Simulation summary

At the harmonic transition-state theory on optB88-vdW//rev-vdW-DF2 level, the reaction CCCC* → CCC* + C* on Al/Co-terminated CoAl(110) (remark: the same calculation in rev-vdW-DF2 missed its lab check on barriers; the program warned about an electronic state) shows a log₁₀(k_−1/s⁻¹), reverse step, per site with θ = 1 for each reacting adsorbate, T = 300 °C of -1.1.
According to HISS, fluorine substituting for arsenic (F_As) in zinc-blende GaAs (net spin 0 μB at charge +2 and 1 μB at charge +1) (remark: one charge is never the lowest (negative U); other motions may carry the capture; such barriers missed their lab check, and real ones can be far lower) has a Marcus electron-capture barrier, q = +2 of 0.03 eV.
According to r²SCAN, arsenic at a substitutional site next to sulfur at a substitutional site (As_Ge–S_Ge) in alpha-Ge (at the measured lattice, charge +1, C3v symmetry, atom: the defect's S, with 3 Ge as neighbours) has a largest wavenumber from the one-atom partial Hessian (rest of the lattice frozen) of 282 cm^-1, a middle principal Einstein frequency of the atom with the rest of the lattice held fixed of 282 cm^-1 and an Einstein wavenumber along the softest principal axis (all other atoms fixed) of 121 cm^-1.
At the HSE06 ΔSCF on r2SCAN+rVV10 geometries level, an N atom (in C9H17HfN2; bonded to 2 C and Hf, and to Hf of the surface; one of 2 alike) of the adsorbed product of the step O-H* + HfCp(NMe2)3 → O-Hf(C5H5)(NMe2)2* + HNMe2 on surface-hydroxylated m-HfO2(-111) (2.3 OH_t and 2.3 OH_br per nm²) (coverage 0.76 per nm²) (remark: not checked against measurements; the product may have lower forms) shows a N 1s CLS referenced to N bonded to 2 C and Hf in free CpHf(NMe2)3, average of 3 like atoms of 0.29 eV.
According to optB88-vdW//rev-vdW-DF2, the reaction HfBr4* + SiH3* → HfBr3* + SiH3Br* on HfSi(210) with Si termination (axis convention b < c < a) (remark: this method puts whole depositions too far uphill) has an energy change of the surface reaction, each species adsorbed on its own of 0.34 eV.
At the r2SCAN on HSE06 geometries level, germanium substituting for silicon next to oxygen substituting for carbon (Ge_Si–O_C) in 4H-SiC (4H polytype, charge +1, spin 1/2, on the hexagonal site of C and the quasi-cubic site of Si, about Cs symmetry, nucleus: Si with 4 C at 1.86 to 1.89 Å, 2.96 Å from the atom with the most spin) (remark: the isotropic part lacks core polarization) shows a ²⁹Si Fermi contact term of -17.9 MHz and an axial spin-dipolar term b of the ²⁹Si A-tensor (A∥ = a_iso + 2b) of -1.87 MHz.
At the DD-PBE0 on HSE06 geometries level, Au on Si's site next to Ga on Si's site in diamond cubic Si (Fd-3m) (charge -1, spin 1/2, about Cs symmetry, nucleus: Si with 4 Si at 2.36 Å, 3.83 Å from the atom with the most spin, mean of 2 alike) (remark: the isotropic part lacks core polarization) shows a ²⁹Si Fermi contact term of -25.1 MHz and an axial spin-dipolar term b of the ²⁹Si A-tensor (A∥ = a_iso + 2b) of -4.10 MHz.
At the HSE06 level, aluminum substituting for silicon next to phosphorus substituting for silicon (Al_Si–P_Si) in zircon-type ZrSiO4 (in its lowest form at each charge) (remark: not checked against measurements) shows an Ω_rel at q = 0 of 2.9 Å^3, a strain derivative of the formation energy in charge state 0 under tensile biaxial strain in the (001) plane of -29 meV/% and a formation energy change per unit tensile strain under [100] uniaxial stress, defect charge 0 of -14 meV/%.
According to r2SCAN molecular dynamics, one impact of a neutral 25 eV Ar atom on β-Si3N4(0001) with 6.0 NH2 and 6.0 NH per nm², after 6.0 exchanges per nm² of NH2 for F (incident along the normal, on a line that passes 0.14 Å from H 0.7 Å above the top and 0.53 Å from N 0.2 Å below the top, slab at 0 K, depths below the host's highest atom, negative above it) (remark: the total energy wasn't well conserved; one trajectory, not a mean) has an instantaneous slab kinetic energy (t = 43.9 fs) of 7.66 eV, an instantaneous slab kinetic energy (t = 73.1 fs) of 5.76 eV, an instantaneous slab kinetic energy (t = 114.6 fs) of 7.87 eV, an instantaneous slab kinetic energy (t = 144.5 fs) of 6.79 eV, an instantaneous slab kinetic energy (t = 158.2 fs) of 5.78 eV and an instantaneous slab kinetic energy (t = 185.9 fs) of 6.42 eV.
At the r2SCAN+rVV10//rev-vdW-DF2 level, the reaction ScCp2Cl* → Sc(cyclo[CCHCHCHCH])CpCl* + H* on Al/Sc-terminated Al3Sc(111) precovered with 6.9 CH3 per nm² (2.03 nm² cell) (remark: the same calculation in rev-vdW-DF2 missed its lab check on clean surfaces' barriers; the barrier may be far too high, as the path may not begin at the reactant's lowest pose; the surface itself rearranges; the layer rearranges into a higher form than its reference, and a lower one may exist) shows an activation energy from the adsorbed reactant of 1.91 eV and a transition-state energy referenced to the vapor-phase reactant of 1.07 eV.
According to DD-r2SCAN, iron substituting for gallium next to magnesium substituting for gallium (Fe_Ga–Mg_Ga) in β-Ga2O3 (C2/m, no. 12) (in its lowest form at each charge) (remark: not checked against measurements) has a relaxation volume ΔV_rel of the -1 charge state, Fermi energy at the valence band edge of 5.0 Å^3 and a relaxation volume ΔV_rel of the -1 charge state, Fermi energy at the conduction band edge of -2.2 Å^3.
According to harmonic transition-state theory on r2SCAN+rVV10//rev-vdW-DF2, the reaction SiH3CH3* → CH3* + SiH3* on Si-terminated NbSi2(10-12) precovered with 13.7 Si per nm² (1.53 nm² cell) (remark: the same calculation in rev-vdW-DF2 missed its lab check on clean surfaces' barriers; the surface itself rearranges; the layer rearranges into a higher form than its reference, and a lower one may exist; the layer has a lower arrangement that the search missed) has a log₁₀(k_−1/s⁻¹), reverse step, per site with θ = 1 for each reacting adsorbate, T = 300 °C of -11.7.